Relaxed structures from a DFT study of Au on Pt's site at the 1/2⟨110⟩ edge dislocation in Pt (Fm-3m)

They can include metastable forms and reference structures, such as a clean host or a free molecule. Learned potentials proposed many of the starting structures, and made any amorphous part.

The defect in the dipole's cell (AuPt743), relaxed in PBEsol with the first 500 atoms held:
744
Lattice="43.3988 0 0 0.072 27.0599 2.4003 0 0 9.6012" pbc="T T T"
Pt 17.412 1.173 0.75
Pt 14.518 1.335 0.722
Pt 5.726 1.518 0.681
Pt 11.602 1.488 0.688
Pt 8.665 1.58 0.66
Pt 23.445 7.534 0.747
Pt 20.682 7.667 0.737
Pt 17.937 7.819 0.743
Pt 26.065 0.703 0.82
Pt 23.182 0.847 0.796
Pt 20.296 1.009 0.775
Pt 15.229 7.973 0.779
Pt 12.57 8.113 0.848
Pt 9.952 8.165 0.94
Pt 7.347 8.165 0.953
Pt 13.181 3.594 1.448
Pt 7.147 3.736 1.368
Pt 10.206 3.72 1.379
Pt 18.976 3.287 1.53
Pt 16.093 3.446 1.497
Pt 27.671 16.542 1.508
Pt 30.36 16.528 1.5
Pt 24.975 16.621 1.536
Pt 24.699 2.99 1.579
Pt 21.845 3.13 1.555
Pt 24.885 9.754 1.558
Pt 22.155 9.873 1.556
Pt 19.439 10.027 1.564
Pt 16.738 10.197 1.588
Pt 14.047 10.358 1.616
Pt 5.969 10.489 1.647
Pt 11.354 10.469 1.641
Pt 22.284 16.768 1.561
Pt 19.589 16.937 1.589
Pt 0.471 17.15 1.611
Pt 16.879 17.1 1.604
Pt 14.154 17.236 1.605
Pt 3.203 17.269 1.608
Pt 5.941 17.346 1.603
Pt 11.42 17.329 1.602
Pt 8.681 17.368 1.6
Pt 8.66 10.507 1.666
Pt 8.688 5.866 1.974
Pt 5.533 5.843 2.118
Pt 11.842 5.82 2.151
Pt 29.035 18.881 2.199
Pt 31.641 18.859 2.244
Pt 20.533 5.422 2.327
Pt 17.694 5.571 2.301
Pt 14.817 5.712 2.26
Pt 26.425 18.882 2.275
Pt 34.267 18.932 2.333
Pt 4.418 26.31 2.348
Pt 26.166 5.177 2.37
Pt 23.356 5.284 2.35
Pt 26.279 11.996 2.363
Pt 23.561 12.097 2.366
Pt 20.851 12.245 2.371
Pt 18.147 12.415 2.383
Pt 15.444 12.582 2.395
Pt 4.597 12.744 2.408
Pt 12.735 12.714 2.404
Pt 7.311 12.796 2.412
Pt 10.022 12.786 2.411
Pt 23.786 18.999 2.358
Pt 21.097 19.15 2.407
Pt 36.938 19.067 2.395
Pt 39.657 19.212 2.425
Pt 18.365 19.305 2.425
Pt 15.608 19.448 2.42
Pt 42.407 19.356 2.429
Pt 1.774 19.486 2.419
Pt 4.543 19.587 2.405
Pt 7.31 19.64 2.396
Pt 10.076 19.632 2.397
Pt 12.842 19.562 2.407
Pt 21.693 25.793 2.423
Pt 18.806 25.957 2.397
Pt 15.921 26.121 2.374
Pt 1.537 26.17 2.368
Pt 13.036 26.275 2.353
Pt 27.52 25.495 2.49
Pt 30.463 25.463 2.499
Pt 24.595 25.633 2.452
Pt 15.967 1.255 3.136
Pt 13.063 1.415 3.107
Pt 4.264 1.453 3.1
Pt 10.136 1.548 3.07
Pt 7.193 1.566 3.065
Pt 22.062 7.597 3.141
Pt 19.306 7.742 3.137
Pt 27.502 0.648 3.232
Pt 24.624 0.771 3.207
Pt 21.739 0.927 3.186
Pt 18.854 1.091 3.163
Pt 24.828 7.48 3.154
Pt 16.577 7.897 3.157
Pt 13.893 8.047 3.209
Pt 24.94 14.33 3.158
Pt 27.652 14.252 3.152
Pt 22.232 14.465 3.167
Pt 19.528 14.634 3.18
Pt 16.824 14.803 3.191
Pt 14.113 14.948 3.196
Pt 3.228 14.984 3.2
Pt 11.395 15.045 3.199
Pt 5.949 15.063 3.201
Pt 8.673 15.086 3.201
Pt 40.861 21.53 3.245
Pt 17.132 21.625 3.233
Pt 0.288 21.669 3.225
Pt 3.105 21.793 3.205
Pt 14.31 21.76 3.21
Pt 5.91 21.883 3.187
Pt 8.705 21.911 3.182
Pt 11.502 21.864 3.191
Pt 6.042 8.174 3.312
Pt 11.258 8.158 3.294
Pt 22.842 21.333 3.297
Pt 35.125 21.267 3.321
Pt 38.017 21.391 3.272
Pt 19.969 21.476 3.258
Pt 8.649 8.152 3.365
Pt 25.804 21.221 3.396
Pt 32.106 21.186 3.464
Pt 28.953 21.169 3.584
Pt 5.642 3.694 3.805
Pt 8.679 3.743 3.753
Pt 11.704 3.664 3.817
Pt 20.412 3.208 3.944
Pt 17.537 3.367 3.915
Pt 14.642 3.522 3.876
Pt 29.017 16.529 3.898
Pt 26.323 16.572 3.923
Pt 23.629 16.688 3.948
Pt 26.121 2.932 3.99
Pt 23.274 3.057 3.967
Pt 26.252 9.711 3.96
Pt 23.519 9.808 3.956
Pt 20.795 9.947 3.958
Pt 18.087 10.111 3.975
Pt 15.392 10.281 4.002
Pt 12.701 10.422 4.028
Pt 4.62 10.455 4.034
Pt 20.938 16.852 3.976
Pt 18.236 17.021 3.999
Pt 1.836 17.214 4.011
Pt 15.518 17.173 4.006
Pt 4.572 17.314 4.006
Pt 12.788 17.289 4.004
Pt 7.311 17.365 4.002
Pt 10.051 17.356 4.001
Pt 39.298 23.667 4.043
Pt 18.685 23.761 4.029
Pt 42.165 23.816 4.018
Pt 15.818 23.917 4.005
Pt 1.624 23.961 3.997
Pt 4.471 24.086 3.977
Pt 12.964 24.055 3.982
Pt 7.304 24.162 3.959
Pt 10.127 24.151 3.961
Pt 7.317 10.505 4.061
Pt 10.005 10.495 4.056
Pt 33.495 23.391 4.131
Pt 24.476 23.452 4.109
Pt 36.415 23.522 4.078
Pt 21.567 23.601 4.061
Pt 27.444 23.321 4.177
Pt 30.5 23.295 4.2
Pt 7.119 5.864 4.41
Pt 10.266 5.852 4.442
Pt 13.348 5.773 4.622
Pt 27.732 18.867 4.629
Pt 30.337 18.872 4.606
Pt 21.946 5.351 4.739
Pt 19.116 5.496 4.715
Pt 16.263 5.643 4.684
Pt 25.111 18.931 4.72
Pt 32.95 18.881 4.692
Pt 11.596 26.341 4.74
Pt 5.856 26.368 4.736
Pt 8.725 26.417 4.723
Pt 24.762 5.225 4.761
Pt 24.919 12.04 4.765
Pt 22.205 12.166 4.768
Pt 19.498 12.329 4.777
Pt 16.796 12.501 4.79
Pt 14.09 12.654 4.8
Pt 5.954 12.777 4.811
Pt 8.666 12.799 4.812
Pt 11.379 12.758 4.808
Pt 35.596 18.997 4.769
Pt 22.448 19.074 4.787
Pt 38.292 19.139 4.814
Pt 19.736 19.228 4.82
Pt 41.029 19.284 4.829
Pt 0.39 19.424 4.825
Pt 16.989 19.379 4.824
Pt 3.159 19.541 4.813
Pt 14.225 19.51 4.814
Pt 5.927 19.62 4.8
Pt 8.693 19.644 4.795
Pt 11.458 19.604 4.801
Pt 23.141 25.712 4.838
Pt 20.248 25.875 4.81
Pt 17.364 26.039 4.785
Pt 2.978 26.243 4.759
Pt 14.478 26.2 4.764
Pt 28.99 25.457 4.902
Pt 26.055 25.558 4.871
Pt 14.518 1.335 5.522
Pt 5.725 1.518 5.482
Pt 11.602 1.488 5.488
Pt 8.665 1.58 5.461
Pt 23.445 7.534 5.547
Pt 20.682 7.667 5.538
Pt 17.937 7.819 5.544
Pt 26.065 0.703 5.62
Pt 23.182 0.847 5.596
Pt 20.296 1.009 5.575
Pt 17.412 1.173 5.55
Pt 15.229 7.973 5.579
Pt 12.57 8.113 5.649
Pt 26.296 14.283 5.555
Pt 23.585 14.391 5.563
Pt 20.88 14.547 5.573
Pt 18.177 14.72 5.586
Pt 15.47 14.881 5.594
Pt 4.588 15.03 5.601
Pt 12.755 15.003 5.598
Pt 7.311 15.082 5.602
Pt 10.034 15.073 5.6
Pt 18.548 21.551 5.645
Pt 42.275 21.6 5.635
Pt 1.698 21.734 5.615
Pt 15.719 21.695 5.622
Pt 4.509 21.844 5.595
Pt 12.904 21.818 5.6
Pt 7.308 21.906 5.583
Pt 10.102 21.896 5.585
Pt 9.952 8.165 5.741
Pt 24.307 21.271 5.732
Pt 36.581 21.326 5.692
Pt 21.398 21.403 5.675
Pt 39.442 21.459 5.657
Pt 7.347 8.165 5.753
Pt 33.644 21.22 5.773
Pt 27.37 21.187 5.902
Pt 30.519 21.169 5.966
Pt 13.181 3.594 6.249
Pt 7.147 3.735 6.168
Pt 10.206 3.72 6.18
Pt 18.976 3.287 6.331
Pt 16.093 3.446 6.298
Pt 27.671 16.542 6.309
Pt 30.36 16.528 6.301
Pt 24.975 16.621 6.336
Pt 24.699 2.99 6.379
Pt 21.845 3.13 6.356
Pt 24.885 9.754 6.358
Pt 22.155 9.873 6.356
Pt 19.439 10.027 6.365
Pt 16.738 10.197 6.388
Pt 14.048 10.358 6.416
Pt 5.969 10.489 6.448
Pt 11.354 10.469 6.441
Pt 22.284 16.768 6.362
Pt 19.589 16.937 6.389
Pt 0.471 17.15 6.412
Pt 16.879 17.1 6.404
Pt 14.154 17.236 6.406
Pt 3.203 17.269 6.409
Pt 5.941 17.346 6.404
Pt 11.42 17.329 6.403
Pt 8.681 17.368 6.401
Pt 20.124 23.681 6.444
Pt 40.733 23.742 6.43
Pt 17.25 23.84 6.417
Pt 0.196 23.89 6.408
Pt 3.049 24.027 6.387
Pt 14.389 23.989 6.393
Pt 5.89 24.133 6.367
Pt 11.543 24.111 6.371
Pt 8.715 24.169 6.358
Pt 8.66 10.507 6.466
Pt 25.95 23.382 6.54
Pt 23.017 23.524 6.483
Pt 34.962 23.455 6.502
Pt 28.966 23.293 6.608
Pt 32.01 23.331 6.566
Pt 8.688 5.866 6.775
Pt 5.533 5.843 6.918
Pt 11.842 5.82 6.951
Pt 29.035 18.881 7
Pt 31.641 18.859 7.044
Pt 20.533 5.422 7.128
Pt 17.694 5.571 7.102
Pt 14.817 5.712 7.061
Pt 26.425 18.882 7.076
Pt 34.267 18.932 7.134
Pt 4.418 26.31 7.148
Pt 7.292 26.408 7.126
Pt 10.159 26.393 7.129
Pt 26.166 5.177 7.171
Pt 23.356 5.284 7.151
Pt 26.279 11.996 7.164
Pt 23.561 12.097 7.166
Pt 20.851 12.245 7.172
Pt 18.147 12.415 7.183
Pt 15.444 12.582 7.196
Pt 4.597 12.744 7.208
Pt 12.735 12.714 7.205
Pt 7.311 12.796 7.213
Pt 10.022 12.786 7.211
Pt 23.786 18.999 7.158
Pt 21.097 19.15 7.208
Pt 36.938 19.067 7.196
Pt 39.657 19.212 7.225
Pt 18.365 19.305 7.225
Pt 15.608 19.448 7.22
Pt 42.407 19.356 7.229
Pt 1.774 19.486 7.22
Pt 4.543 19.587 7.206
Pt 7.31 19.64 7.197
Pt 10.076 19.632 7.197
Pt 12.842 19.562 7.208
Pt 21.693 25.793 7.224
Pt 18.806 25.957 7.197
Pt 15.921 26.121 7.175
Pt 1.537 26.17 7.169
Pt 13.036 26.275 7.153
Pt 27.52 25.495 7.291
Pt 30.463 25.463 7.3
Pt 24.595 25.633 7.253
Pt 15.967 1.255 7.937
Pt 13.063 1.415 7.907
Pt 4.264 1.453 7.901
Pt 10.136 1.548 7.87
Pt 7.193 1.566 7.866
Pt 22.062 7.597 7.942
Pt 19.306 7.742 7.938
Pt 27.502 0.648 8.032
Pt 24.624 0.771 8.008
Pt 21.739 0.927 7.986
Pt 18.854 1.091 7.963
Pt 24.828 7.48 7.954
Pt 16.577 7.897 7.957
Pt 13.893 8.047 8.01
Pt 24.94 14.33 7.959
Pt 27.653 14.252 7.952
Pt 22.232 14.465 7.968
Pt 19.528 14.634 7.98
Pt 16.824 14.803 7.991
Pt 14.113 14.948 7.997
Pt 3.228 14.984 8.001
Pt 11.395 15.045 7.999
Pt 5.949 15.063 8.002
Pt 8.673 15.086 8.002
Pt 40.861 21.53 8.046
Pt 17.132 21.625 8.033
Pt 0.288 21.669 8.025
Pt 3.105 21.793 8.005
Pt 14.31 21.76 8.011
Pt 5.91 21.883 7.988
Pt 8.705 21.911 7.982
Pt 11.502 21.864 7.991
Pt 6.042 8.174 8.112
Pt 11.258 8.158 8.095
Pt 22.842 21.333 8.097
Pt 35.125 21.267 8.121
Pt 38.017 21.391 8.072
Pt 19.969 21.476 8.059
Pt 8.649 8.152 8.166
Pt 25.804 21.221 8.197
Pt 32.107 21.186 8.264
Pt 28.953 21.169 8.384
Pt 5.642 3.694 8.605
Pt 8.679 3.743 8.554
Pt 11.704 3.664 8.617
Pt 20.412 3.208 8.744
Pt 17.537 3.367 8.716
Pt 14.642 3.523 8.676
Pt 29.017 16.528 8.698
Pt 26.323 16.572 8.724
Pt 23.629 16.688 8.749
Pt 26.121 2.932 8.791
Pt 23.274 3.057 8.768
Pt 26.252 9.711 8.76
Pt 23.519 9.808 8.757
Pt 20.795 9.947 8.759
Pt 18.087 10.111 8.775
Pt 15.392 10.281 8.803
Pt 12.701 10.422 8.828
Pt 4.62 10.455 8.834
Pt 20.938 16.852 8.777
Pt 18.236 17.021 8.799
Pt 1.836 17.214 8.811
Pt 15.518 17.173 8.807
Pt 4.572 17.314 8.806
Pt 12.788 17.289 8.805
Pt 7.311 17.365 8.802
Pt 10.051 17.356 8.802
Pt 39.298 23.667 8.844
Pt 18.685 23.761 8.83
Pt 42.165 23.816 8.819
Pt 15.818 23.917 8.805
Pt 1.624 23.961 8.798
Pt 4.471 24.086 8.777
Pt 12.964 24.055 8.782
Pt 7.304 24.162 8.76
Pt 10.127 24.151 8.762
Pt 7.317 10.505 8.862
Pt 10.005 10.495 8.857
Pt 33.495 23.391 8.932
Pt 24.476 23.452 8.909
Pt 36.415 23.522 8.879
Pt 21.567 23.601 8.862
Pt 27.444 23.321 8.977
Pt 30.5 23.295 9.001
Pt 7.119 5.864 9.211
Pt 10.266 5.852 9.242
Pt 13.348 5.773 9.423
Pt 27.732 18.867 9.429
Pt 30.337 18.872 9.406
Pt 21.946 5.351 9.539
Pt 19.116 5.496 9.516
Pt 16.263 5.643 9.485
Pt 25.111 18.931 9.521
Pt 32.95 18.881 9.492
Pt 11.596 26.341 9.541
Pt 5.856 26.368 9.536
Pt 8.725 26.417 9.523
Pt 24.762 5.225 9.562
Pt 24.919 12.04 9.565
Pt 22.205 12.166 9.569
Pt 19.498 12.329 9.577
Pt 16.796 12.501 9.59
Pt 14.09 12.654 9.601
Pt 5.954 12.777 9.611
Pt 8.666 12.799 9.613
Pt 11.379 12.758 9.609
Pt 35.596 18.997 9.569
Pt 22.448 19.074 9.588
Pt 38.292 19.139 9.614
Pt 19.736 19.228 9.62
Pt 41.029 19.284 9.63
Pt 0.39 19.424 9.626
Pt 16.989 19.379 9.625
Pt 3.159 19.541 9.613
Pt 14.225 19.51 9.614
Pt 5.927 19.62 9.6
Pt 8.693 19.644 9.596
Pt 11.458 19.604 9.602
Pt 23.141 25.712 9.638
Pt 20.248 25.875 9.61
Pt 17.364 26.039 9.586
Pt 2.978 26.243 9.559
Pt 14.478 26.2 9.565
Pt 28.99 25.457 9.702
Pt 26.055 25.558 9.671
Pt 26.296 14.283 10.355
Pt 23.585 14.391 10.363
Pt 20.88 14.547 10.374
Pt 18.177 14.72 10.386
Pt 15.47 14.881 10.395
Pt 4.588 15.03 10.401
Pt 12.755 15.003 10.398
Pt 7.311 15.082 10.402
Pt 10.034 15.073 10.401
Pt 18.548 21.551 10.445
Pt 42.275 21.6 10.436
Pt 1.698 21.734 10.415
Pt 15.719 21.695 10.422
Pt 4.509 21.844 10.396
Pt 12.904 21.818 10.4
Pt 7.308 21.906 10.383
Pt 10.102 21.896 10.385
Pt 24.307 21.271 10.533
Pt 36.581 21.326 10.492
Pt 21.398 21.403 10.475
Pt 39.443 21.459 10.458
Pt 33.644 21.22 10.573
Pt 27.37 21.187 10.703
Pt 30.519 21.169 10.766
Pt 20.124 23.681 11.244
Pt 40.733 23.742 11.23
Pt 17.25 23.84 11.217
Pt 0.196 23.89 11.208
Pt 3.049 24.027 11.188
Pt 14.389 23.989 11.194
Pt 5.89 24.133 11.167
Pt 11.543 24.111 11.171
Pt 8.715 24.169 11.158
Pt 25.95 23.382 11.341
Pt 23.017 23.524 11.283
Pt 34.962 23.455 11.303
Pt 28.966 23.293 11.408
Pt 32.01 23.331 11.366
Pt 7.292 26.408 11.927
Pt 10.159 26.393 11.93
Pt 43.318 1.231 0.74
Pt 2.81 1.381 0.714
Pt 37.279 7.6 0.738
Pt 40.054 7.739 0.733
Pt 42.786 7.883 0.745
Pt 28.936 0.619 0.838
Pt 31.803 0.657 0.827
Pt 34.682 0.779 0.807
Pt 37.563 0.925 0.792
Pt 40.439 1.08 0.768
Pt 26.211 7.437 0.76
Pt 28.975 7.391 0.767
Pt 31.737 7.409 0.763
Pt 34.496 7.484 0.751
Pt 2.084 8.025 0.789
Pt 4.733 8.146 0.864
Pt 4.161 3.632 1.437
Pt 41.766 3.354 1.52
Pt 1.246 3.5 1.487
Pt 35.835 9.81 1.548
Pt 38.565 9.944 1.548
Pt 33.056 16.572 1.528
Pt 27.537 2.889 1.599
Pt 30.36 2.869 1.603
Pt 33.189 2.939 1.585
Pt 36.037 3.062 1.573
Pt 38.897 3.205 1.553
Pt 27.621 9.682 1.561
Pt 30.36 9.668 1.562
Pt 33.099 9.714 1.558
Pt 41.28 10.098 1.567
Pt 0.581 10.257 1.594
Pt 3.273 10.402 1.621
Pt 35.749 16.689 1.553
Pt 38.444 16.844 1.582
Pt 41.15 17.002 1.604
Pt 2.532 5.757 2.248
Pt 37.377 5.356 2.346
Pt 40.206 5.49 2.32
Pt 43.046 5.632 2.294
Pt 28.962 5.124 2.38
Pt 31.755 5.146 2.376
Pt 34.557 5.229 2.361
Pt 29.001 11.95 2.362
Pt 31.725 11.966 2.363
Pt 34.447 12.041 2.362
Pt 37.163 12.175 2.355
Pt 39.871 12.318 2.373
Pt 42.577 12.479 2.388
Pt 1.885 12.632 2.4
Pt 36.299 25.714 2.438
Pt 39.184 25.865 2.412
Pt 42.058 26.018 2.388
Pt 33.393 25.569 2.466
Pt 1.362 1.306 3.128
Pt 35.886 7.537 3.13
Pt 38.671 7.668 3.12
Pt 41.42 7.81 3.137
Pt 30.367 0.622 3.237
Pt 33.239 0.711 3.216
Pt 36.123 0.849 3.199
Pt 39.003 1.001 3.181
Pt 41.881 1.154 3.154
Pt 27.593 7.406 3.164
Pt 30.356 7.392 3.166
Pt 33.121 7.44 3.159
Pt 0.742 7.955 3.163
Pt 3.415 8.091 3.223
Pt 30.364 14.236 3.151
Pt 33.077 14.283 3.155
Pt 35.789 14.394 3.162
Pt 38.497 14.542 3.174
Pt 41.202 14.702 3.188
Pt 0.512 14.858 3.198
Pt 40.34 3.27 3.933
Pt 43.204 3.428 3.907
Pt 2.697 3.568 3.866
Pt 37.202 9.889 3.94
Pt 31.707 16.541 3.914
Pt 34.403 16.623 3.94
Pt 28.949 2.866 4.005
Pt 31.771 2.894 3.997
Pt 34.604 2.985 3.975
Pt 37.467 3.129 3.96
Pt 28.989 9.667 3.963
Pt 31.73 9.684 3.961
Pt 34.471 9.754 3.956
Pt 39.922 10.016 3.958
Pt 42.632 10.177 3.98
Pt 1.927 10.334 4.009
Pt 37.096 16.765 3.967
Pt 39.795 16.923 3.994
Pt 42.508 17.078 4.01
Pt 4.01 5.807 4.602
Pt 35.956 5.272 4.746
Pt 38.802 5.408 4.726
Pt 41.624 5.563 4.709
Pt 1.082 5.697 4.675
Pt 27.564 5.141 4.777
Pt 30.356 5.125 4.78
Pt 33.154 5.181 4.769
Pt 27.639 11.966 4.763
Pt 30.363 11.95 4.762
Pt 33.086 11.998 4.763
Pt 35.805 12.101 4.761
Pt 38.519 12.242 4.767
Pt 41.225 12.399 4.78
Pt 0.532 12.559 4.794
Pt 3.24 12.695 4.804
Pt 37.743 25.79 4.824
Pt 40.621 25.94 4.799
Pt 0.098 26.094 4.778
Pt 31.931 25.507 4.886
Pt 34.85 25.64 4.851
Pt 43.316 1.232 5.543
Pt 2.808 1.381 5.516
Au 37.279 7.599 5.537
Pt 40.059 7.739 5.534
Pt 42.792 7.884 5.547
Pt 28.937 0.619 5.64
Pt 31.804 0.658 5.629
Pt 34.682 0.777 5.608
Pt 37.563 0.926 5.59
Pt 40.44 1.078 5.569
Pt 26.211 7.436 5.561
Pt 28.973 7.391 5.567
Pt 31.729 7.409 5.564
Pt 34.492 7.484 5.552
Pt 2.085 8.025 5.59
Pt 29.008 14.236 5.551
Pt 31.72 14.253 5.553
Pt 34.434 14.334 5.558
Pt 37.143 14.464 5.567
Pt 39.849 14.624 5.581
Pt 42.556 14.783 5.594
Pt 1.869 14.926 5.6
Pt 4.732 8.146 5.665
Pt 4.16 3.632 6.238
Pt 38.896 3.203 6.349
Pt 41.761 3.355 6.324
Pt 1.244 3.501 6.29
Pt 33.056 16.573 6.328
Pt 27.537 2.889 6.4
Pt 30.361 2.869 6.405
Pt 33.193 2.94 6.388
Pt 36.039 3.059 6.369
Pt 27.62 9.683 6.362
Pt 30.358 9.669 6.363
Pt 33.098 9.716 6.358
Pt 35.828 9.827 6.356
Pt 38.571 9.959 6.356
Pt 41.281 10.101 6.367
Pt 0.583 10.259 6.395
Pt 3.274 10.402 6.422
Pt 35.75 16.69 6.353
Pt 38.444 16.845 6.382
Pt 41.15 17.003 6.404
Pt 37.86 23.594 6.459
Pt 2.533 5.757 7.049
Pt 40.198 5.495 7.12
Pt 43.045 5.633 7.094
Pt 28.961 5.125 7.181
Pt 31.756 5.147 7.175
Pt 34.564 5.234 7.16
Pt 37.377 5.339 7.154
Pt 29 11.95 7.162
Pt 31.722 11.968 7.163
Pt 34.441 12.054 7.166
Pt 37.163 12.169 7.164
Pt 39.877 12.33 7.176
Pt 42.58 12.482 7.189
Pt 1.886 12.632 7.2
Pt 36.299 25.713 7.238
Pt 39.183 25.864 7.212
Pt 42.059 26.017 7.189
Pt 33.392 25.568 7.267
Pt 1.36 1.307 7.929
Pt 38.67 7.669 7.949
Pt 41.418 7.811 7.936
Pt 30.369 0.623 8.038
Pt 33.243 0.714 8.018
Pt 36.123 0.85 7.999
Pt 39.002 1.002 7.98
Pt 41.876 1.157 7.956
Pt 27.593 7.407 7.966
Pt 30.356 7.393 7.968
Pt 33.122 7.442 7.958
Pt 35.886 7.539 7.959
Pt 0.741 7.956 7.964
Pt 3.415 8.091 8.024
Pt 30.363 14.237 7.952
Pt 33.076 14.288 7.957
Pt 35.79 14.395 7.963
Pt 38.496 14.545 7.974
Pt 41.203 14.706 7.99
Pt 0.513 14.858 7.999
Pt 40.325 3.281 8.738
Pt 43.199 3.429 8.707
Pt 2.696 3.568 8.666
Pt 37.202 9.872 8.747
Pt 31.707 16.541 8.715
Pt 34.403 16.624 8.741
Pt 28.95 2.866 8.805
Pt 31.776 2.896 8.797
Pt 34.616 2.998 8.779
Pt 37.466 3.123 8.771
Pt 28.99 9.668 8.763
Pt 31.729 9.684 8.761
Pt 34.466 9.76 8.754
Pt 39.926 10.023 8.757
Pt 42.632 10.178 8.78
Pt 1.928 10.334 8.81
Pt 37.096 16.764 8.768
Pt 39.795 16.925 8.796
Pt 42.508 17.078 8.81
Pt 4.009 5.807 9.403
Pt 38.789 5.423 9.536
Pt 41.621 5.563 9.508
Pt 1.08 5.697 9.475
Pt 27.565 5.142 9.578
Pt 30.358 5.126 9.58
Pt 33.156 5.182 9.568
Pt 35.967 5.29 9.556
Pt 27.639 11.965 9.563
Pt 30.362 11.951 9.563
Pt 33.084 11.999 9.565
Pt 35.805 12.098 9.56
Pt 38.519 12.24 9.565
Pt 41.227 12.401 9.582
Pt 0.533 12.56 9.596
Pt 3.241 12.694 9.605
Pt 37.743 25.789 9.626
Pt 40.621 25.941 9.6
Pt 0.098 26.094 9.579
Pt 31.931 25.507 9.686
Pt 34.849 25.64 9.652
Pt 29.008 14.236 10.352
Pt 31.72 14.253 10.354
Pt 34.434 14.331 10.359
Pt 37.144 14.465 10.367
Pt 39.849 14.622 10.382
Pt 42.556 14.782 10.396
Pt 1.869 14.926 10.401
Pt 37.86 23.593 11.26
